DFT results

Task: estimate the r2SCAN+rVV10 result for Bi2Au3K2Cs [P63/mmc, No. 194].
Answer: net magnetic moment 0.00 μB/atom

Q: What does r2SCAN give for LiRu2O4 [Fd-3m]?
A: The formation energy is -1.34 eV/atom.

Q: What does r2SCAN give for NiPaSi [I41md, No. 109]?
A: The net magnetic moment is 0.00 μB/atom.

Q: What does r2SCAN+rVV10 give for CuAsSe [Pnma, No. 62]?
A: The formation energy is -0.16 eV/atom.

Q: What does evGW0 give for Li2ZnSiO4 (lithium zinc orthosilicate) [Pmn21, No. 31]?
A: The calculated band gap is 7.29 eV.

Q: What does r2SCAN+rVV10 give for GaTeBr [Pnnm, No. 58]?
A: The net magnetic moment is 0.00 μB/atom.

Q: What does r2SCAN give for MnVP4 [Cm, No. 8]?
A: The shear modulus is 125 GPa and the Young's modulus is 288 GPa.

Task: estimate the r2SCAN+rVV10 result for Bi2CaCl2 [P-3m1, No. 164].
Answer: formation energy -1.62 eV/atom

Task: estimate the r2SCAN result for TiLaGe [P4/nmm, No. 129].
Answer: formation energy -0.72 eV/atom

Q: What does HSEsol give for ZrTl2O3 [Cmcm, No. 63]?
A: The calculated band gap is 2.76 eV.

Task: estimate the PBE result for Sm3Pt4Al4 [Immm] (remark: 4f moments left out).
Answer: net magnetic moment 0.00 μB/atom

Task: estimate the r2SCAN+U result for Mo3CsO8 [P-3m1, No. 164].
Answer: volume 19.8 Å³/atom

Task: estimate the PBE result for PtThGe [P63mc, No. 186].
Answer: formation energy -1.10 eV/atom

Task: estimate the r2SCAN+rVV10 result for AuAgCs2Br6 [Fm-3m, No. 225].
Answer: formation energy -1.05 eV/atom

Q: What does PBE give for MnCuAg2O4 [P2/m, No. 10]?
A: The formation energy is -0.82 eV/atom.

Q: What does r2SCAN+rVV10 give for VKAs [P4/nmm, No. 129]?
A: The formation energy is -0.51 eV/atom.

Task: estimate the G0W0@r2SCAN result for elpasolite Rb2NaAlF6 [Fm-3m].
Answer: least direct gap by G0W0 from r2SCAN 12.18 eV and excess of the least direct gap over the band gap by G0W0 from r2SCAN 0.00 eV

Q: What does r2SCAN+rVV10 give for Te4Se5 [C2, No. 5]?
A: The formation energy is -0.02 eV/atom.

Task: estimate the r2SCAN result for GaLi2NaP2 [I-42d, No. 122].
Answer: electronic permittivity by r2SCAN 7.49

Q: What does PBE give for NiZrSc [Fmmm, No. 69]?
A: The volume is 18.6 Å³/atom.

Q: What does HSE06 give for Cr2OCl2 [Fddd]?
A: The calculated least direct gap is 4.24 eV and the density is 3.29 g/cm³.

Task: estimate the r2SCAN+rVV10 result for TlCaCl3 (thallium calcium chloride) [Pnma, No. 62].
Answer: volume 28.4 Å³/atom

Task: estimate the PBE result for Ti7B10C2 [P-6m2, No. 187].
Answer: net magnetic moment 0.00 μB/atom

Q: What does r2SCAN+rVV10 give for BiYO2Br2 [P4mm, No. 99]?
A: The formation energy is -2.27 eV/atom.

Task: estimate the r2SCAN result for Tm2CO [Fd-3m, No. 227] (remark: 4f moments left out).
Answer: net magnetic moment 0.00 μB/atom

Q: What does r2SCAN give for CoY5CsI8 [P2/m, No. 10]?
A: The formation energy is -1.34 eV/atom.

Q: What does r2SCAN+rVV10 give for RbFe2Se2S [Cmcm]?
A: The largest atomic moment is 3.13 μB, the magnetisation is 0.00 T and the lead of parallel spins over the best other order is -528 meV per magnetic atom.

Task: estimate the r2SCAN result for Si2ON2 [P42/m].
Answer: formation energy -1.75 eV/atom
Experimentally, Si2ON2 (sinoite, Cmc21) has a formation enthalpy of -925 kJ/mol (298.15 K).

Task: estimate the HSE06 result for CaCeAs2O8 [I-4m2, No. 119].
Answer: calculated least direct gap 3.32 eV

Task: estimate the r2SCAN+rVV10 result for Ge3O4F4 [Pm, No. 6].
Answer: formation energy -2.17 eV/atom

Task: estimate the a study of an altermagnet's splitting in HSE06 (with r2SCAN's k-mesh correction) result for PdKF3 [Pnma, No. 62] (remark: from a coarse k-mesh).
Answer: mean altermagnetic splitting in HSE06 0.003 eV

Task: estimate the r2SCAN result for NiFrO [Cmcm, No. 63].
Answer: volume 26.2 Å³/atom